When delta-WN (biaxial ε∥ = +1%, (101̄0) plane) is calculated with HSE06 hybrid DFT, the DOS within ~0.2 eV of EF is 0.437 states/eV per atom, the average electron speed at the Fermi level is 8.333 10⁵ m/s, the total energy per atom referenced to zero strain is 5.417 meV per atom and the avg. in-plane stress (+ = tension) is 8.496 GPa.
We ran MN12-SX on Ir₃Ga (P4/mmm) and found that its DOS within ~0.2 eV of EF is 0.434 states/eV per atom and its average electron speed at the Fermi level is 7.602 10⁵ m/s.
We ran DFT (PBEsol) on AlB2-type TiB₂ (P6/mmm) (uniaxially strained by -0.75% along [112̄0]) and found that its DOS within ~0.2 eV of EF is 0.129 states/eV per atom, its total energy per atom referenced to zero strain is 0.970 meV per atom and its applied uniaxial stress (σ > 0 for tension) is -4.967 GPa.
When A15 Ta₃Au (biaxial ε∥ = -0.5%, (001) plane) is calculated with r2SCAN meta-GGA, the DOS within ~0.2 eV of EF is 1.386 states/eV per atom, the total energy per atom referenced to zero strain is 1.284 meV per atom and the avg. in-plane stress (+ = tension) is -2.329 GPa.